Simulation summary

With MACE-MPA-0 (machine-learned potential), we obtain for Al$_{2}$Ti$_{2}$Zr in P4/mbm a polycrystalline shear modulus in the Voigt-Reuss-Hill approximation of 72.77 GPa, a VRH-averaged elastic modulus E of 183.2 GPa, an elastic stiffness coefficient c$_{11}$ of 230.8 GPa, an elastic stiffness coefficient c$_{12}$ of 94.21 GPa, an elastic stiffness coefficient c$_{13}$ of 86.24 GPa and an elastic stiffness coefficient c$_{33}$ of 162.7 GPa.

Calculations on Ag2CdGeSeS3 in Cm with PET-MAD-S 1.6+D3(BJ) (machine-learned potential) yield a polycrystalline shear modulus in the Voigt-Reuss-Hill approximation of 13.54 GPa, a VRH-averaged elastic modulus E of 37.27 GPa, a highest Gamma-point phonon wavenumber of the calculated cell of 365.9 cm^-1, an alloy formation enthalpy from the I$\bar{4}$2m parent compounds Ag$_{2}$CdGeS$_{4}$ and Ag$_{2}$CdGeSe$_{4}$ of -0.221 meV/atom, a polycrystalline Poisson's ratio ν (Hill average) of 0.376 and a v$_{L}$ (polycrystal) of 3.641 km/s.

With MACE-MPA-0 (machine-learned potential), we obtain for AgCu$_{2}$Ni in I$\bar{4}$m2 a polycrystalline shear modulus in the Voigt-Reuss-Hill approximation of 43.51 GPa, a VRH-averaged elastic modulus E of 117.6 GPa, an elastic stiffness coefficient c$_{11}$ of 155.9 GPa, an elastic stiffness coefficient c$_{12}$ of 122.9 GPa, an elastic stiffness coefficient c$_{13}$ of 113.8 GPa and an elastic stiffness coefficient c$_{33}$ of 170.4 GPa.

Calculations on Hg$_{2}$STe$_{4}$Zn$_{3}$ in R3m with GGA-PBEsol yield a polycrystalline shear modulus in the Voigt-Reuss-Hill approximation of 17.58 GPa, a VRH-averaged elastic modulus E of 46.99 GPa, an elastic stiffness coefficient c$_{11}$ of 70.52 GPa, an elastic stiffness coefficient c$_{12}$ of 35.14 GPa, an elastic stiffness coefficient c$_{13}$ of 32.80 GPa and an elastic stiffness coefficient c$_{33}$ of 91.07 GPa.

With PET-MAD-S 1.6 (machine-learned potential), we obtain for C$_{2}$La$_{5}$SiSnY in Immm a polycrystalline shear modulus in the Voigt-Reuss-Hill approximation of 45.05 GPa, a VRH-averaged elastic modulus E of 111.3 GPa, a highest Gamma-point phonon wavenumber of the calculated cell of 461.7 cm^-1, a polycrystalline Poisson's ratio ν (Hill average) of 0.235, a v$_{L}$ (polycrystal) of 4.664 km/s and a v$_{t}$ (polycrystal) of 2.744 km/s.

Calculations on BiC$_{2}$Lu$_{4}$Sn in P$\bar{6}$m2 with PET-OMat-S (machine-learned potential) yield a polycrystalline shear modulus in the Voigt-Reuss-Hill approximation of 54.69 GPa, a VRH-averaged elastic modulus E of 134.5 GPa, an elastic stiffness coefficient c$_{11}$ of 164.9 GPa, an elastic stiffness coefficient c$_{12}$ of 48.84 GPa, an elastic stiffness coefficient c$_{13}$ of 37.47 GPa and an elastic stiffness coefficient c$_{33}$ of 168.6 GPa.

Calculations on Al$_{4}$Ba$_{2}$GeSi$_{3}$ in P$\bar{4}$m2 with PET-MAD-S 1.6 (machine-learned potential) yield a polycrystalline shear modulus in the Voigt-Reuss-Hill approximation of 28.75 GPa, a VRH-averaged elastic modulus E of 74.69 GPa, an elastic stiffness coefficient c$_{11}$ of 87.12 GPa, an elastic stiffness coefficient c$_{12}$ of 52.80 GPa, an elastic stiffness coefficient c$_{13}$ of 42.91 GPa and an elastic stiffness coefficient c$_{33}$ of 106.3 GPa.

With PET-OMAD-S (machine-learned potential), we obtain for AlInSe$_{3}$ in R3c a polycrystalline shear modulus in the Voigt-Reuss-Hill approximation of 27.40 GPa, a VRH-averaged elastic modulus E of 72.67 GPa, an elastic stiffness coefficient c$_{11}$ of 116.8 GPa, an elastic stiffness coefficient c$_{12}$ of 58.56 GPa, an elastic stiffness coefficient c$_{13}$ of 43.09 GPa and an elastic stiffness coefficient c$_{33}$ of 106.2 GPa.

Calculations on Hf$_{2}$MgTi in P4/mmm with MACE-MPA-0 (machine-learned potential) yield a polycrystalline shear modulus in the Voigt-Reuss-Hill approximation of 39.72 GPa, a VRH-averaged elastic modulus E of 104.1 GPa, an elastic stiffness coefficient c$_{11}$ of 170.1 GPa, an elastic stiffness coefficient c$_{12}$ of 24.72 GPa, an elastic stiffness coefficient c$_{13}$ of 75.94 GPa and an elastic stiffness coefficient c$_{33}$ of 132.2 GPa.

With PET-OMAD-S+D3(BJ) (machine-learned potential), we obtain for CdHg$_{2}$Te$_{4}$Zn in Pm a polycrystalline shear modulus in the Voigt-Reuss-Hill approximation of 13.68 GPa, a VRH-averaged elastic modulus E of 37.40 GPa, a highest Gamma-point phonon wavenumber of the calculated cell of 189.3 cm^-1, an alloy formation enthalpy from the Pm parent compounds Cd$_{3}$ZnTe$_{4}$ and Hg$_{3}$ZnTe$_{4}$ of 0.989 meV/atom, a polycrystalline Poisson's ratio ν (Hill average) of 0.367 and a v$_{L}$ (polycrystal) of 3.010 km/s.

Calculations on C$_{5}$GeSi$_{4}$ in I$\bar{4}$m2 with PET-MAD-S 1.6+D3(BJ) (machine-learned potential) yield a polycrystalline shear modulus in the Voigt-Reuss-Hill approximation of 172.9 GPa, a VRH-averaged elastic modulus E of 405.2 GPa, an elastic stiffness coefficient c$_{11}$ of 472.6 GPa, an elastic stiffness coefficient c$_{12}$ of 17.51 GPa, an elastic stiffness coefficient c$_{13}$ of 128.8 GPa and an elastic stiffness coefficient c$_{33}$ of 355.0 GPa.

Calculations on CaHf$_{2}$O$_{6}$Sr in Imm2 with MACE-MPA-0 (machine-learned potential) yield a polycrystalline shear modulus in the Voigt-Reuss-Hill approximation of 87.09 GPa, a VRH-averaged elastic modulus E of 221.1 GPa, a polycrystalline Poisson's ratio ν (Hill average) of 0.270, a v$_{L}$ (polycrystal) of 6.223 km/s, a v$_{t}$ (polycrystal) of 3.495 km/s and a θ$_{D}$ from the mean sound velocity of 486.0 K.